Simulation summary

## CaZrS3 (space group R-3)
r2SCAN+rVV10 results
mean atomic volume: 23.7 Å³ per atom

## Hg₈Mg₂₃Bi₂Te₃₁ (space group Pm)
HSEsol results
mean atomic volume: 33.7 Å³ per atom